Simulation summary

Compound & System & Method & Remark & Shortest Co-Al distance from the solute [Å] & Shortest Co-Sc distance from the solute [Å] & Bader charge of the Co solute [e] & Hirshfeld magnetic moment of the Co solute [μB] & Voronoi volume of the Co solute [Å³] \\
\hline
Co substituting for Al at the coincidence interface of Al3Sc(111) with two sheets of graphene & most stable site, one solute atom per 0.87 nm², matched at 3:16 surface cells, rotated by 30°, graphene strained by 1.8% and 1.8% & r²SCAN+rVV10 & an idealized interface, with no sites tried inside the graphene & 2.77 & 2.85 & -0.97 & 1.65 & 16.1 \\